Simulation summary

r2SCAN predicts that Pr$_{3}$CoC$_{4}$(31-1) surface (C2/m, #12) (spin polarization neglected) has a surface energy γ of 1.0 J m-2.
r2SCAN predicts that Cu$_{2}$BeSiTe$_{4}$(112) surface (I-42m, #121) (remark: may be polar) has a surface energy γ of 0.5 J m-2.
r2SCAN predicts that ordered AgIn$_{0.5}$Ga$_{0.5}$Se$_{2}$(121) surface (I-4, #82) has a surface energy γ of 0.5 J m-2.
r2SCAN+rVV10 gives Ni$_{5}$Se$_{8}$(211) surface (F-43m, #216) (spin polarization neglected) a surface energy γ of 0.7 J m-2.
r2SCAN predicts that CuPt-ordered Ga$_{0.5}$Al$_{0.5}$As(11-20) surface (R3m, #160) has a surface energy γ of 0.8 J m-2.
r2SCAN gives the (001) surface of RbCu4S3 (P4/mmm) a surface energy γ of 0.4 J m-2.
r2SCAN+rVV10 gives the (10-14) surface of Sb(N3)3 (R-3) a surface energy γ of 0.2 J m-2.
RPBE gives Ni$_{3}$IrSi$_{4}$(011) surface (P2$_{1}$/m, #11) (spin polarization neglected) a surface energy γ of 1.5 J m-2.
r2SCAN gives a hexagonal Pd3PrZn2(30-31) slab (P6/mmm, #191) a surface energy γ of 1.4 J m-2.
r2SCAN gives the (10-12) surface of YZnSn (P63/mmc) a surface energy γ of 1.3 J m-2.
r2SCAN+rVV10 predicts that ErMn$_{2}$Ge$_{2}$(001) surface (I4/mmm, #139) has a surface energy γ of 1.5 J m-2.
r2SCAN+rVV10 predicts that MgIn$_{2}$Te$_{4}$(0001) surface (R-3m, #166) has a surface energy γ of 0.1 J m-2.
r2SCAN predicts that Mg$_{4}$MnO$_{5}$(105) surface (Immm, #71) has a surface energy γ of 1.0 J m-2.
r2SCAN+rVV10 gives the (131) surface of Y4SiC2 (Cmcm) a surface energy γ of 1.4 J m-2.
r2SCAN gives Na$_{2}$Zn$_{2}$O$_{3}$(111) surface (P4$_{3}$2$_{1}$2, #96) a surface energy γ of 0.8 J m-2.
r2SCAN+U gives the (71-2) surface of SrLaNiTaO6 (Cm) a surface energy γ of 1.3 J m-2.